Calculated properties

[DFT (r2SCAN)] AgCu2PS4 in Pmn21, +2.4% uniaxial strain along [010]: strain energy = 2.413 meV per atom, tension-positive uniaxial stress = 1.760 GPa
[DFT (PBEsol)] SrZrN2 in R-3m, +3.6% biaxial strain in the (0001) plane, other dimensions held: strain energy = 43.01 meV per atom, mean in-plane normal stress in the tension-positive convention = 12.59 GPa
[r2SCAN+rVV10] SnZnS2 in R3m, +1.5% biaxial strain in the (0001) plane: strain energy = 3.894 meV per atom, mean in-plane normal stress in the tension-positive convention = 1.721 GPa
[DFT (PBEsol)] K₄HClBr₂ in P2/m, +1.5% (001) biaxial strain: strain energy = 1.022 meV per atom, mean in-plane normal stress in the tension-positive convention = 0.345 GPa
[r2SCAN+D3(BJ)] tetradymite-type Sb₂SeTe₂, [11̄00]–[0001] shear strain: +2.25%: strain energy = 0.763 meV per atom, tangential stress = 0.331 GPa
[DFT (PBEsol)] GaB₂N₂P in I4̄m2, -1.2% (001) biaxial strain: strain energy = 3.544 meV per atom, mean in-plane normal stress in the tension-positive convention = -5.011 GPa
[DFT (r2SCAN)] InGa₅Bi₆ in P3m1, -3% (0001) biaxial strain (remark: doubtful): strain energy = 16.48 meV per atom
[PBE0] Hg₃SSe₂ in P3m1, uniaxially strained by -1.6% along [112̄0]: strain energy = 1.395 meV per atom, tension-positive uniaxial stress = -0.921 GPa
[DFT (PBEsol)] rhombohedral BaTiO3 in R3m, +2% biaxial strain in the (10-10) plane: strain energy = 6.159 meV per atom, mean in-plane normal stress in the tension-positive convention = 3.997 GPa
[MACE-MPA-0+D3(BJ) (machine-learned potential)] K₂CuIrH₆ in P3̄m1, (0001) plane strained biaxially by +1%, remaining dimensions unchanged: strain energy = 0.535 meV per atom, mean in-plane normal stress in the tension-positive convention = 0.626 GPa
[DFT (PBEsol)] ordered ZnSe₀.₅Te₀.₅ in R3m, +1% (0001) biaxial strain: strain energy = 1.208 meV per atom, mean in-plane normal stress in the tension-positive convention = 1.101 GPa
[vdW-DF2] antiperovskite Ca3SnO in Pm-3m, -0.75% biaxial strain in the (111) plane: strain energy = 1.160 meV per atom, mean in-plane normal stress in the tension-positive convention = -0.997 GPa
[r2SCAN+D3(BJ)] α-Bi₂SeO₅, (100) plane strained biaxially by +1.6%, remaining dimensions unchanged: strain energy = 3.206 meV per atom, mean in-plane normal stress in the tension-positive convention = 1.925 GPa
[SCAN] LiNbO3-type magnesium metatitanate, uniaxially strained by -0.5% along [0001]: strain energy = 0.218 meV per atom, tension-positive uniaxial stress = -1.280 GPa
[PBEsol+D3(BJ)] Ga₂AlP₃ in P3m1, +1% (0001) biaxial strain: strain energy = 2.376 meV per atom, mean in-plane normal stress in the tension-positive convention = 1.933 GPa
[WC] K₄GaBr₅ in I4, +3% (001) biaxial strain: strain energy = 7.083 meV per atom, mean in-plane normal stress in the tension-positive convention = 0.998 GPa
[PET-OMAD-S (machine-learned potential)] wolframite-type magnesium tungsten oxide, -1% (001) biaxial strain: strain energy = 1.750 meV per atom, mean in-plane normal stress in the tension-positive convention = -2.583 GPa
[r2SCAN+D3(BJ)] GaCl (gallium monochloride) in Cmcm, uniaxially strained by -0.8% along [001] (remark: doubtful: it relaxed to a cell whose proportions differ from the given one's by over 8%): strain energy = 0.566 meV per atom, tension-positive uniaxial stress = -0.658 GPa
[PET-OMAD-S (machine-learned potential)] Pd₃Zn in Pm3̄m, +1.5% (001) biaxial strain: strain energy = 0.731 meV per atom, mean in-plane normal stress in the tension-positive convention = 0.531 GPa
[PET-OMat-S (machine-learned potential)] β-silicon nitride, +0.5% (0001) biaxial strain: strain energy = 0.873 meV per atom, mean in-plane normal stress in the tension-positive convention = 2.620 GPa
[r2SCAN+D3(BJ)] As₄Se₃ (tetraarsenic triselenide) in R3̄m, uniaxially strained by -0.75% along [11̄00]: strain energy = 0.341 meV per atom, tension-positive uniaxial stress = -0.646 GPa
[PET-OMat-S+D3(BJ) (machine-learned potential)] Ca₂Y₂AgAuTe₆ in Amm2, -1% (001) biaxial strain: strain energy = 1.307 meV per atom, mean in-plane normal stress in the tension-positive convention = -0.765 GPa
[PET-OMat-S (machine-learned potential)] B4P3Sb in P3m1, +0.5% uniaxial strain along [1-100]: strain energy = 0.269 meV per atom, tension-positive uniaxial stress = 1.342 GPa
[PET-OMat-S (machine-learned potential)] MoPt₂ in Immm, -0.8% (100) biaxial strain: strain energy = 2.997 meV per atom, mean in-plane normal stress in the tension-positive convention = -3.958 GPa
[MACE-MPA-0 (machine-learned potential)] Ti₂Ag in I4/mmm, uniaxially strained by -1% along [100]: strain energy = 0.803 meV per atom, tension-positive uniaxial stress = -1.496 GPa
[PET-OMat-S+D3(BJ) (machine-learned potential)] BeO (beryllia) in P4₂/mnm, +1.2% (001) biaxial strain: strain energy = 2.706 meV per atom, mean in-plane normal stress in the tension-positive convention = 5.050 GPa
[BEEF-vdW] TlAsF₆ (thallium hexafluoroarsenate) in R3̄, +3% (112̄0) biaxial strain: strain energy = 1.339 meV per atom, mean in-plane normal stress in the tension-positive convention = 0.711 GPa
[MACE-MPA-0 (machine-learned potential)] MgZnSe2 in P3m1, -1% uniaxial strain along [0001]: strain energy = 0.566 meV per atom, tension-positive uniaxial stress = -0.703 GPa
[PET-MAD-S 1.6+D3(BJ) (machine-learned potential)] HgB₂C₈N₈ in P3̄m1, +3% (0001) biaxial strain: strain energy = 3.530 meV per atom, mean in-plane normal stress in the tension-positive convention = 1.203 GPa
[DFT (LDA)] Sc4PSe3 in Pm-3m, +2% biaxial strain in the (111) plane: strain energy = 7.254 meV per atom, mean in-plane normal stress in the tension-positive convention = 3.019 GPa
[SevenNet-0 (machine-learned potential)] Ca2PtAuP2 in P-6m2, +1.5% biaxial strain in the (001) plane: strain energy = 1.766 meV per atom, mean in-plane normal stress in the tension-positive convention = 0.898 GPa
[MACE-MPA-0 (machine-learned potential)] Ca₃ZnO₄ in Cmmm, uniaxially strained by -2.4% along [001]: strain energy = 3.449 meV per atom, tension-positive uniaxial stress = -3.683 GPa